First-principles data

Cu2Al2Se3S in C2, N on S's site, in the growth that favours it most by r2SCAN with HSE06 band edges (remark: further charges may be stable) → defect formation energy with E_F halfway between the VBM and CBM 1.33 eV
ordered Cs0.4Rb0.6Br in C2/m, H_i by DD-RSH-CAM → (-1/+1) CTL above the VBM 4.75 eV, (-1/+1) CTL below the CBM 2.67 eV